First-principles data

DFT (r2SCAN) gives oxygen vacancy with incorporated nitrogen near the interface between amorphous HfO2 and the amorphous SiO2 beneath it (5.5 Å into the amorphous HfO2 from interface 1) (remark: one site in one model; a metastable level in HSE06; includes a wider rearrangement of the stack; the same calculation in HSE06 missed its lab check) a transition level above valence band of amorphous HfO2 (+2/+1) of 1.48 eV.
HISS gives near-interface oxygen vacancy in a-HfO2/a-Al2O3 (5.0 Å into the amorphous Al2O3 from interface 1) (remark: one site in one model; a metastable level in HSE06; includes a wider rearrangement of the stack; a lower state of another sort isn't counted; an unsure charge correction; a lower structure may be missing; the same calculation in HSE06 missed its lab check) a transition level above valence band of amorphous HfO2 (+2/+1) of 4.53 eV.